Computed values

We ran EAM (force field) on tetragonal Au5Cu3 [No. 139] (ε_[110] = -2.4%, uniaxial) and found that its atomic volume is 15 A^3/atom.
We ran DFT-LDA on orthorhombic ordered Sn0.5Ge0.5O2 [No. 65] (ε_[100] = +0.8%, uniaxial) and found that its theoretical minimum direct energy gap is 0.468 eV.
We ran r2SCAN meta-GGA on trigonal ordered Ta0.5Nb0.5P [No. 156] and found that its DOS within ~0.4 eV of E_F is 0.537 states/eV per atom.
We ran WC on WO3 [Pm-3m] and found that its ΔE (vs. Im-3 phase) is 0.14 meV/atom.
When orthorhombic ordered InP0.25Sb0.75 [No. 25] is calculated with PET-MAD-S 1.6 (machine-learned potential), the shear modulus (VRH average) is 22.32 GPa, the Hill Young's modulus E_H is 57.83 GPa, the polycrystalline Poisson's ratio ν (Hill average) is 0.295, the empirically predicted hardness H_V is 3.370 GPa, the longitudinal wave speed c_L in a polycrystal is 3.744 km s⁻¹ and the transverse elastic wave velocity in the polycrystal is 2.018 km s⁻¹.
We ran r2SCAN meta-GGA on orthorhombic CaCsF7V [No. 63] and found that its net spin moment is 0.1 μ_B/atom.
When tetragonal Co7Pd6Pt [No. 123] is calculated with EAM (force field), the elastic tensor component C44 is 96.07 GPa, the polycrystalline Poisson's ratio ν (Hill average) is 0.352, the longitudinal wave speed c_L in a polycrystal is 4.997 km s⁻¹, the transverse elastic wave velocity in the polycrystal is 2.389 km s⁻¹ and the elastic-constant Debye temperature T_D is 339.1 K.
We ran PET-MAD-S 1.6 (machine-learned potential) on hexagonal N3VZr2 [No. 187] and found that its lowest ω_opt(Γ) (< 0 if imaginary) is 123.2 cm⁻¹.
We ran SevenNet-l3i5 (machine-learned potential) on Zn2AsF [R3m] and found that its lowest ω_opt(Γ) (< 0 if imaginary) is -106.9 cm⁻¹.
We ran PBE+D3(BJ) on monoclinic MoS2Se2W [No. 6] ((001) in-plane biaxial strain of -1.5%) and found that its atomic volume is 18 A^3/atom.
When YLaCl6 [P-6] (+2% biaxial strain in the (0001) plane) is calculated with DFT (PBEsol), the electron effective mass m* is 2.33 m_e.
When monoclinic zirconium oxide ((001) in-plane biaxial strain of +1.5%) is calculated with MACE-MPA-0 (machine-learned potential), the strain energy is 5.768 meV/atom and the avg. in-plane stress (+ = tension) is 4.899 GPa.